Computed values

DFT-r2SCAN run on Ba2ZnGa3 [Fmmm, No. 69] finished: density of electronic states at εF = 0.63 per eV per atom
DFT-r2SCAN run on Ba8MgZn2 [C2/m, No. 12] finished: density of electronic states at εF = 0.90 per eV per atom
DFT-r2SCAN run on NbFeIrPt [I-4m2] finished: density of electronic states at εF = 0.51 per eV per atom
DFT-r2SCAN run on La2Ni4GaAs3 [P-4m2, No. 115] finished: density of electronic states at εF = 0.49 per eV per atom
DFT-r2SCAN run on CaAg2Zn3 [P6/mmm, No. 191] finished: density of electronic states at εF = 0.39 per eV per atom
DFT-r2SCAN run on LiNiUSe3 [P21/m] finished: density of electronic states at εF = 0.41 per eV per atom
DFT-r2SCAN run on VPt12In3 [P4/mmm] finished: density of electronic states at εF = 0.72 per eV per atom
DFT-r2SCAN run on Ba2Ag3Ga5 [Ibam, No. 72] finished: density of electronic states at εF = 0.43 per eV per atom
DFT-r2SCAN run on TiPd2Pt [Cmcm, No. 63] finished: density of electronic states at εF = 0.30 per eV per atom
DFT-r2SCAN run on Zn4GaSn [F-43m, No. 216] finished: density of electronic states at εF = 0.33 per eV per atom
DFT-r2SCAN run on NiPt6Al2 [Fmmm, No. 69] finished: density of electronic states at εF = 0.55 per eV per atom
DFT-r2SCAN run on BiPdF6 [Fm-3m, No. 225] finished: density of electronic states at εF = 0.21 per eV per atom
r2SCAN+rVV10 run on ScSnTe3 [P21/m, No. 11] finished: density of electronic states at εF = 0.55 per eV per atom
DFT-r2SCAN run on Ca2Ag2F7 [C2/m, No. 12] finished: density of electronic states at εF = 0.26 per eV per atom
DFT-r2SCAN run on Ag2AsS3 [Imm2] finished: density of electronic states at εF = 0.25 per eV per atom
DFT-r2SCAN run on Ca2Co3Rh2B4 [Fmmm, No. 69] finished: density of electronic states at εF = 0.40 per eV per atom
DFT-r2SCAN run on Mn2P (dimanganese phosphide) [P4/nmm, No. 129] finished: density of electronic states at εF = 0.45 per eV per atom
DFT-r2SCAN run on Pd2AgZn5 [I4/mmm, No. 139] finished: density of electronic states at εF = 0.27 per eV per atom
DFT-r2SCAN run on MoCr3Pd12 [P4/mmm, No. 123] finished: density of electronic states at εF = 0.95 per eV per atom
DFT-r2SCAN run on MnTe2 (manganese ditelluride) [Pnnm, No. 58] finished: density of electronic states at εF = 0.15 per eV per atom
DFT-r2SCAN run on Zr2Fe [C2/m] finished: density of electronic states at εF = 0.77 per eV per atom
DFT-r2SCAN run on Ba5Al5Bi [P-6m2, No. 187] finished: density of electronic states at εF = 0.20 per eV per atom
DFT-r2SCAN run on AgGa2Sn2 [P4/mbm, No. 127] finished: density of electronic states at εF = 0.41 per eV per atom
DFT-r2SCAN run on LaMgZn4 [P6/mmm, No. 191] finished: density of electronic states at εF = 0.57 per eV per atom